Sn2SiSSe5 [P3m1] was studied in CAM-B3LYP, where its theoretical lowest direct bandgap equals 3.973 eV. Within r²SCAN, Ho2CN2O2 [P-3m1] (at 20 GPa) is found to have an average volume per atom of 12.3 Å3/atom. Within HLE16, delafossite silver aluminate [R3̄m, no. 166] (-0.75% axial strain in the [112̄0] direction) is found to have a theoretical lowest direct bandgap of 3.182 eV. Within PBEsol, Sr4Sn3Si [Pmm2] (-3% uniaxial strain along [001]) is found to have an average volume per atom of 31.5 Å3/atom. B₄NPAs₂ [P4̄m2, no. 115] was studied in r²SCAN, where its threshold energy for strong absorption (10 per micrometer) equals 3.789 eV, its power reflection coefficient at 589 nm equals 26.06 %, its n(589 nm) equals 3.081, its optical extinction coefficient at a wavelength of 589 nm equals 0.119, its n(193 nm) equals 4.191 and its optical extinction coefficient at a wavelength of 193 nm equals 2.609. CaVS3 [Cmc21] was studied in PBEsol+DMFT, where its largest local d moment surviving at long times in the paramagnet equals 0.673 Bohr magnetons, its largest instantaneous d-shell magnetic moment equals 1.836 Bohr magnetons and its QP mass enhancement equals 1.703. SmFeSi (samarium iron silicide) [P4/nmm, no. 129] was studied in PBEsol, where its density of states within about 0.2 eV of the Fermi energy equals 3.823 states/eV per atom, its spin polarisation near the Fermi level equals 85.02 % and its maximum atom-resolved spin moment equals 5.604 Bohr magnetons. SrLaRu2Ge2 [P4mm] was studied in PBEsol, where its formation energy per atom equals -0.57 eV atom⁻¹. Within PBEsol, LaFe₂C₂ (lanthanum iron carbide) [I4/mmm, no. 139] is found to have a density of states within about 0.2 eV of the Fermi energy of 0.680 states/eV per atom, a modulus of rigidity (Hill average) of 90.86 GPa, a VRH Young's modulus of 231.4 GPa, an elastic constant C11 of 313.6 GPa, an elastic constant C12 of 96.02 GPa and an elastic constant C13 of 118.4 GPa. the Cd-Nb-Pt compound CdNbPt₂ [P4/mmm, no. 123] was studied in TPSS, where its average volume per atom equals 16.8 Å3/atom. Within PBEsol, Na₂I₃BrF₂ [I4mm, no. 107] is found to have a theoretical lowest direct bandgap of 0.905 eV. K₃Ag₃SbAs [R3m, no. 160] (at 4.5 GPa) was studied in GW (G0W0@HSE06), where its threshold energy for strong absorption (10 per micrometer) equals 2.207 eV, its power reflection coefficient at 589 nm equals 33.04 %, its n(589 nm) equals 3.666, its optical extinction coefficient at a wavelength of 589 nm equals 0.356, its n(193 nm) equals 1.259 and its optical extinction coefficient at a wavelength of 193 nm equals 1.552.